Sr$_2$Pt$_3$AuGe$_4$ in P-4m2, no. 115, In substitutional on Au (In$_\text{Au}$), sublattice concentration 1/4 | GGA-PBEsol | density of states within about 0.4 eV of the Fermi energy: 0.438 states/eV per atom
MgPd$_2$Cu in P4/mmm, no. 123, neutral Cu-on-Pd antisite defect (Cu$_\text{Pd}$), simulation box of 32 atoms | r²SCAN | density of states within about 0.4 eV of the Fermi energy: 0.259 states/eV per atom
W$_2$Ag$_2$CuAl$_3$ in P4mm, no. 99, neutral Cu-on-W antisite defect (Cu$_\text{W}$) (next to 4 Ag and 8 Al), simulation box of 32 atoms | r²SCAN+SOC | density of states within about 0.4 eV of the Fermi energy: 0.512 states/eV per atom
CaMgScIn in F-43m, no. 216 | SOGGA | density of states within about 0.4 eV of the Fermi energy: 0.702 states/eV per atom
Ce3AlC in Pm-3m, Zn substituting for Al, 1 in 8 | r²SCAN | density of states within about 0.4 eV of the Fermi energy: 1.392 states/eV per atom | spin polarization ratio near the Fermi energy: 51.05 % | highest spin magnetic moment among all atomic sites: 0.689 μ_B
VMoIr$_6$ in P-6m2, no. 187, Cu substitutional on Ir (Cu$_\text{Ir}$) (site 2 of 2), Cu doping level: 5.56% | HSE06 | density of states within about 0.4 eV of the Fermi energy: 0.395 states/eV per atom
CdO in Fm-3m, Ni substituting for Cd, 1 in 16 | MS1 | density of states within about 0.4 eV of the Fermi energy: 0.223 states/eV per atom | spin polarization ratio near the Fermi energy: 16.28 % | net μ$_{spin}$ per cell: 1.991 μ_B | highest spin magnetic moment among all atomic sites: 1.676 μ_B
Ta$_4$NbMo$_2$C$_7$ in Cm, no. 8 | r²SCAN+SOC | density of states within about 0.4 eV of the Fermi energy: 0.384 states/eV per atom
Ba$_5$Ga$_5$Sn in P-6m2, no. 187 | GGA-PBEsol (remark: doubtful) | density of states within about 0.4 eV of the Fermi energy: 0.415 states/eV per atom
gamma-titanium monoaluminide, Rh substitutional on Ti (Rh$_\text{Ti}$), sublattice concentration 1/16 | r²SCAN+rVV10 | density of states within about 0.4 eV of the Fermi energy: 0.798 states/eV per atom
Cu$_4$Sn$_3$Bi in Pmm2, no. 25 | r²SCAN | density of states within about 0.4 eV of the Fermi energy: 0.346 states/eV per atom
layered perovskite SRO214 | GGA-PBEsol | density of states within about 0.4 eV of the Fermi energy: 0.457 states/eV per atom
Mo$_3$SnS$_4$Se$_4$ in P3m1, no. 156, P substitutional on S (P$_\text{S}$) (site 2 of 4), sublattice concentration 1/12 | LDA | density of states within about 0.4 eV of the Fermi energy: 0.222 states/eV per atom
Ba$_2$Pd$_3$AgSb$_4$ in P-4m2, no. 115, neutral Sb-site vacancy (V$_\text{Sb}$) (site 1 of 3), simulation box of 30 atoms | HSE06 | density of states within about 0.4 eV of the Fermi energy: 0.380 states/eV per atom
ZrTl$_2$Ga in Fmmm, no. 69 | r²SCAN | density of states within about 0.4 eV of the Fermi energy: 0.345 states/eV per atom | G$_{VRH}$: 41.83 GPa | Hill-averaged Young's modulus: 106.9 GPa | ν$_{VRH}$: 0.278 | speed of sound (longitudinal, polycrystalline): 3.551 km/s | polycrystalline transverse sound velocity: 1.968 km/s
Ta$_3$Nb$_2$ in I4/mmm, no. 139, neutral Nb-on-Ta antisite defect (Nb$_\text{Ta}$) (next to 8 Nb), simulation box of 25 atoms | r²SCAN+SOC | density of states within about 0.4 eV of the Fermi energy: 1.331 states/eV per atom
TaW$_2$SnS$_8$, freestanding sheet | HSE06 | density of states within about 0.4 eV of the Fermi energy: 0.217 states/eV per atom
Sc$_2$Pd$_2$Pb in P4/mbm, no. 127, Zn substitutional on Pb (Zn$_\text{Pb}$), sublattice concentration 1/6 | GGA-PBEsol | density of states within about 0.4 eV of the Fermi energy: 0.567 states/eV per atom
TiAl3-type Pd$_3$In in I4/mmm, no. 139 | r²SCAN (remark: doubtful: the average over energy may be far from the value at the Fermi level itself, and can even change the other way) | density of states within about 0.4 eV of the Fermi energy: 0.482 states/eV per atom
Sc$_2$Fe$_3$Ir in R-3m, no. 166, neutral Sc-on-Fe antisite defect (Sc$_\text{Fe}$), simulation box of 24 atoms | r²SCAN | density of states within about 0.4 eV of the Fermi energy: 0.529 states/eV per atom | spin polarization ratio near the Fermi energy: -15.92 % | net μ$_{spin}$ per cell: 21.87 μ_B | highest spin magnetic moment among all atomic sites: 2.700 μ_B
Ag2GaSnSe4 in I-4 | TM | density of states within about 0.4 eV of the Fermi energy: 0.309 states/eV per atom
Nb7AlB6 in C2, middle pair | r²SCAN | density of states within about 0.4 eV of the Fermi energy: 0.247 states/eV per atom | pair interaction energy (negative = attractive): -0.618 eV
CrB-type nickel monoboride, C substitutional on B (C$_\text{B}$), C doping level: 8.33% | MS1 | density of states within about 0.4 eV of the Fermi energy: 0.327 states/eV per atom
V$_2$Pd$_9$Bi in P4/mmm, no. 123, neutral Bi-on-Pd antisite defect (Bi$_\text{Pd}$) (site 4 of 4), simulation box of 24 atoms | GGA-PBEsol | density of states within about 0.4 eV of the Fermi energy: 0.889 states/eV per atom | spin polarization ratio near the Fermi energy: 48.57 % | net μ$_{spin}$ per cell: 5.698 μ_B | highest spin magnetic moment among all atomic sites: 1.438 μ_B
CV2 in P-3m1, Ir substituting for V, 1 in 18 | HSE06 | density of states within about 0.4 eV of the Fermi energy: 0.350 states/eV per atom
Mg$_{15}$Mn in P-6m2, no. 187, neutral Mg-site vacancy (V$_\text{Mg}$) (site 3 of 5), simulation box of 48 atoms | rMS-RPBEl | density of states within about 0.4 eV of the Fermi energy: 0.406 states/eV per atom | spin polarization ratio near the Fermi energy: -16.27 % | net μ$_{spin}$ per cell: 12.32 μ_B | highest spin magnetic moment among all atomic sites: 4.031 μ_B
Zr2Ni2P3 in P-1, Au substituting for Ni (site 1 of 2), 1 in 8 | HSE06 | density of states within about 0.4 eV of the Fermi energy: 0.293 states/eV per atom
Au$_4$Ag$_3$Bi in Pmma, no. 51 | SCAN+rVV10 (remark: doubtful) | density of states within about 0.4 eV of the Fermi energy: 0.267 states/eV per atom
LaPd6Bi in P4/mmm, neutral Pd interstitial, 32-atom cell | HSE03 | density of states within about 0.4 eV of the Fermi energy: 0.318 states/eV per atom
Zr$_3$Nb$_2$MoN$_6$ in P-6m2, no. 187, neutral N-site vacancy (V$_\text{N}$) (site 2 of 3), simulation box of 48 atoms | HISS | density of states within about 0.4 eV of the Fermi energy: 0.343 states/eV per atom
CaHg$_2$ in P6/mmm, no. 191, neutral Ca-site vacancy (V$_\text{Ca}$), simulation box of 36 atoms | GGA-PBEsol | density of states within about 0.4 eV of the Fermi energy: 0.496 states/eV per atom
YPdGe$_2$ in P2$_1$/m, no. 11, Zr substitutional on Y (Zr$_\text{Y}$), sublattice concentration 1/8 | HSE06 | density of states within about 0.4 eV of the Fermi energy: 0.270 states/eV per atom